First-principles data

CsTlO (C2/m) by r²SCAN+rVV10 => density ρ 7.13 g/cm3, cohesive energy per atom 3.13 eV per atom
Ga<sub>3</sub>Zr<sub>2</sub> (Fdd2) by DFT-r2SCAN => density ρ 7.25 g/cm3, energy above the lowest-energy combination of other phases -3 meV/atom, cohesive energy per atom 4.67 eV per atom, density of states at the Fermi level 0.46 per eV per atom
Th5GeS4 (I4/mmm) by DFT-PBE => density ρ 9.28 g/cm3, cohesive energy per atom 6.37 eV per atom, density of states at the Fermi level 0.71 per eV per atom
Al<sub>3</sub>Pd<sub>2</sub>Th (P6/mmm) by DFT-r2SCAN => density ρ 8.03 g/cm3, energy above the lowest-energy combination of other phases -71 meV/atom, cohesive energy per atom 5.05 eV per atom, density of states at the Fermi level 0.32 per eV per atom
Ga<sub>2</sub>Zr (Cmcm) by DFT-r2SCAN => density ρ 7.11 g/cm3, cohesive energy per atom 4.38 eV per atom, density of states at the Fermi level 0.38 per eV per atom
CsCl-type MgLu by DFT-r2SCAN => density ρ 6.44 g/cm3, energy above the lowest-energy combination of other phases -6 meV/atom, cohesive energy per atom 3.07 eV per atom, density of states at the Fermi level 1.00 per eV per atom
Sn<sub>4</sub>Cu<sub>4</sub>Hf<sub>3</sub> (C2/m) by DFT-r2SCAN => density ρ 10.50 g/cm3, energy above the lowest-energy combination of other phases 68 meV/atom, cohesive energy per atom 4.51 eV per atom, density of states at the Fermi level 0.49 per eV per atom
BaLa3Ga6 (Amm2) by DFT-r2SCAN => density ρ 5.94 g/cm3, energy above the lowest-energy combination of other phases 39 meV/atom, cohesive energy per atom 3.78 eV per atom, density of states at the Fermi level 0.52 per eV per atom
Ru<sub>2</sub>MoSc (Fm-3m) by r²SCAN+rVV10 => density ρ 9.38 g/cm3, cohesive energy per atom 6.14 eV per atom, density of states at the Fermi level 0.682 per eV per atom
Pd<sub>4</sub>SbP (Cmc2<sub>1</sub>) by DFT-r2SCAN => density ρ 9.83 g/cm3, energy above the lowest-energy combination of other phases 13 meV/atom, cohesive energy per atom 4.19 eV per atom, density of states at the Fermi level 0.31 per eV per atom
YSiBr (P4/nmm) by DFT-r2SCAN => density ρ 4.52 g/cm3, energy above the lowest-energy combination of other phases 110 meV/atom, cohesive energy per atom 4.64 eV per atom, density of states at the Fermi level 0.26 per eV per atom
Na2ThP2 (P63/mmc) by DFT-r2SCAN => density ρ 4.61 g/cm3, energy above the lowest-energy combination of other phases 122 meV/atom, cohesive energy per atom 3.90 eV per atom
Tl<sub>2</sub>BrF (I4/mcm) by r²SCAN+rVV10 => density ρ 7.88 g/cm3, energy above the lowest-energy combination of other phases 57 meV/atom, cohesive energy per atom 3.13 eV per atom
GaCu<sub>2</sub> (I4/mmm) by DFT-r2SCAN => density ρ 8.72 g/cm3, energy above the lowest-energy combination of other phases 51 meV/atom, cohesive energy per atom 3.60 eV per atom, density of states at the Fermi level 0.24 per eV per atom
WCs₂Br₆ (#225) by vdW-DF-cx => density ρ 5.19 g/cm3, energy above the lowest-energy combination of other phases -27 meV/atom
normal spinel magnesium indium sulfide by r²SCAN+rVV10 => density ρ 4.07 g/cm3, energy above the lowest-energy combination of other phases -18 meV/atom, cohesive energy per atom 3.83 eV per atom [measured: density = 4.132 g/cm³ (spinel, X-ray density)]
Zn3(PO4)2 (P-1) by DFT-r2SCAN => density ρ 4.41 g/cm3, energy above the lowest-energy combination of other phases 14 meV/atom, cohesive energy per atom 4.70 eV per atom [measured: Zn3(PO4)2 (monoclinic): density = 4 g/cm³ (288 K)]
BeZnSe<sub>2</sub> (Pna2<sub>1</sub>) by r²SCAN+rVV10 => density ρ 4.93 g/cm3, energy above the lowest-energy combination of other phases 12 meV/atom, cohesive energy per atom 3.62 eV per atom
Al<sub>2</sub>La<sub>3</sub>Ge<sub>2</sub> (Immm) by DFT-PBE => density ρ 5.56 g/cm3, energy above the lowest-energy combination of other phases -7 meV/atom, cohesive energy per atom 4.57 eV per atom, density of states at the Fermi level 0.52 per eV per atom
1T-ZrTe2 (P-3m1) by DFT-PBE => density ρ 5.96 g/cm3, energy above the lowest-energy combination of other phases -57 meV/atom, cohesive energy per atom 4.57 eV per atom, density of states at the Fermi level 0.29 per eV per atom [measured: density = 6.38 g/cm³, cohesive energy = 4.58 eV per atom (heats of formation)]
CaBaO₂ (#186) by DFT-r2SCAN => density ρ 4.33 g/cm3, cohesive energy per atom 5.26 eV per atom
TmBO<sub>3</sub> (thulium borate) (Cmcm) by DFT-r2SCAN => density ρ 7.26 g/cm3, energy above the lowest-energy combination of other phases -54 meV/atom
KPa2As3 (P-3m1) by DFT-PBE => density ρ 7.18 g/cm3, energy above the lowest-energy combination of other phases 6 meV/atom, cohesive energy per atom 4.83 eV per atom, density of states at the Fermi level 1.08 per eV per atom
BeHg<sub>2</sub>F<sub>6</sub> (C2/c) by r²SCAN+rVV10 => density ρ 8.12 g/cm3, energy above the lowest-energy combination of other phases 0 meV/atom, cohesive energy per atom 3.44 eV per atom